Simulation summary

formula; theory; remark; barrier for descending the step by exchange, from its upper edge [eV]; Ehrlich-Schwoebel barrier by exchange (descent saddle less terrace saddle) [eV]
a single Ir adatom at an A step (with a square microfacet), with In in every second site of its edge, of Ir(111); r2SCAN+rVV10; "this method missed its lab check on barriers; the adatom is metastable, as it's lower once it enters or rearranges the surface; the added element's arrangement is assumed"; 0.158; -0.353